Calculations on a 5-layer stack of MoS2 in AbA BcB CbC AcA CaC stacking (registry given bottom first, anions in caps) with optB86b-vdW (remark: not checked against measurements) yield a spacing between the facing atomic planes of layers 1 and 2 (from the bottom) of 3.038 Å, a spacing between the facing atomic planes of layers 2 and 3 (from the bottom) of 3.058 Å, a spacing between the facing atomic planes of layers 3 and 4 (from the bottom) of 3.038 Å and a spacing between the facing atomic planes of layers 4 and 5 (from the bottom) of 3.060 Å. Calculations on 4-layer WS2 with AbA CaC AcA CaC stacking (registry given bottom first, anions in caps) with LDA (remark: not checked against measurements) yield a spacing between the facing atomic planes of layers 1 and 2 (from the bottom) of 2.942 Å, a spacing between the facing atomic planes of layers 2 and 3 (from the bottom) of 2.950 Å and a spacing between the facing atomic planes of layers 3 and 4 (from the bottom) of 2.946 Å. Calculations on a 3-layer stack of WSi2N4 in AbBcBbA BaAcAaB AbBcBbA stacking (sites lettered from the bottom, anions in capitals) with LDA (remark: not checked against measurements) yield a spacing between the facing atomic planes of layers 1 and 2 (from the bottom) of 2.850 Å and a spacing between the facing atomic planes of layers 2 and 3 (from the bottom) of 2.850 Å. Calculations on a stack of MoSe2, MoSe2 and WSe2 (bottom to top) in AbA BcB CaC stacking (sites lettered from the bottom, anions in capitals, strained to a common lattice) with optB86b-vdW (remark: not checked against measurements) yield a spacing between the facing atomic planes of layers 1 and 2 (from the bottom) of 3.167 Å and a spacing between the facing atomic planes of layers 2 and 3 (from the bottom) of 3.186 Å.